Computed values

HSE predicts that Pb_{Bi} in monoclinic NiBiF5 (space group #15) (site fraction 1/4) (remark: not the ground state; doubtful: the cell isn't fully relaxed) has a calculated max. energy gap near EF of 3.490 eV, a calculated energy gap between occupied and unoccupied states of 1.383 eV, a total spin moment ms of the cell of 7 Bohr magnetons and a maximum local spin moment of 1.789 Bohr magnetons. SevenNet-l3i5 (machine-learned potential) gives Se_{P} in monoclinic In3N2P (space group #9) (site fraction 1/6) an energy of substitution of -0.67 eV. r²SCAN predicts that the (010) surface of MgLa2ZrO6 (space group P21/c) (11.5 Å film) has a γ_surf of 1.26 J/m2. r²SCAN predicts that Rb_{Ba} in hexagonal KBaSb (space group #194) (site fraction 1/12) has a calculated max. energy gap near EF of 0.787 eV and a calculated energy gap between occupied and unoccupied states of 0.000 eV. HSEsol predicts that a (11-20)-oriented surface of hexagonal Zr2PbC (space group #194) (8.4 Å thick) (remark: doubtful: it includes the strain energy of another functional's geometry) has a γ_surf of 2.06 J/m2. HSE predicts that a (010)-oriented surface of monoclinic In3Ga2P4Sb (space group #8) (8.2 Å thick) has a VBM depth below vacuum of 5.57 eV. HSE gives ZnSiO3 (space group Pnma) a calculated Eg of 5.82 eV. GGA-PBEsol predicts that a (110) surface slab of Ti6C5 (~9 Å thick, outermost Ti replaced by Nb) has a net magnetization of 0.01 Bohr magnetons per atom. MACE-MPA-0 (machine-learned potential) gives Co_{Ta} in trigonal TaSi2 (space group #153) (site fraction 1/9) an energy of substitution of 1.93 eV. GGA-PBEsol gives neutral V_{As} (site 1 of 6) in trigonal ordered GaP0.25As0.75 (space group #156) (48-atom supercell, elemental reference states) (remark: doubtful) a defect formation energy of 3.03 eV. r2SCAN+rVV10 gives a Bi dopant on an Ir site in LaIrSiN (space group #129) (1 of 8 replaced) an energy of substitution of 5.36 eV. GGA-PBEsol predicts that orthorhombic YRhGa (space group #62) has a V/N of 18.4 Å³ per atom. r²SCAN gives a neutral S vacancy in RbLaS2 (space group R-3m) (28-atom cell, from the pure elements) a defect formation energy of 5.28 eV. HSE predicts that a (001)-oriented surface of monoclinic Fe2Ir (space group #12) (11.7 Å thick) (remark: doubtful: it includes the strain energy of another functional's geometry) has a γ_surf of 2.46 J/m2. HSE predicts that the (100) surface of CsCuBr3 (space group I4/mmm) (14.6 Å film) has a VBM depth below vacuum of 6.60 eV. SCAN+rVV10 gives neutral V_{Ca} in hexagonal Ca2La3Sn3 (space group #193) (periodic cell with 32 atoms) a N(E) within ~0.4 eV of EF of 0.428 states/eV per atom. HSE predicts that Sb_{Se} in a sheet of CrSeBr (site fraction 1/12) has a lattice parameter along the a axis of 3.600 Å, a unit cell dimension b of 5.076 Å, a z_max − z_min of the atomic positions of 5.822 Å, a mean dopant-site bond length (CN = 4) of 2.724 Å and a per-atom area change ΔA/A0 of 0.336 %. optB88-vdW predicts that Ta_{Ti} in L12 TiIr3 (site fraction 1/8) has a N(E) within ~0.4 eV of EF of 0.698 states/eV per atom. r²SCAN predicts that Te_{Se} in rhombohedral Co3Sn2Se2 (space group #166) (site fraction 1/8) (remark: doubtful: it includes the strain energy of another functional's geometry) has an energy of substitution of 0.95 eV. LDA gives a neutral Hf-on-Zn antisite (site 3 of 4) in HfZr2NbZn8 (space group Cm) (36-atom cell, from the pure elements) (remark: doubtful: it includes the strain energy of another functional's geometry) a defect formation energy of 0.34 eV. r²SCAN gives triclinic B24AuSi7 (space group #1) (intermediate defect pair) (remark: doubtful: the reference from which the result counts may be unsound) a pair interaction energy (negative = attractive) of -1.071 eV. HSE predicts that monoclinic ordered PbS0.75Te0.25 (space group #6) has a calculated max. energy gap near EF of 0.824 eV and a calculated energy gap between occupied and unoccupied states of 0.824 eV. r²SCAN gives a (100)-oriented surface of tetragonal MgZn2SSe2 (space group #119) (7.9 Å thick) a VBM depth below vacuum of 6.24 eV. GGA-PBEsol gives a (0001)-oriented surface of hexagonal Ag3Sn (space group #194) (9.5 Å thick) a N(E) within ~0.2 eV of EF of 0.295 states/eV per atom.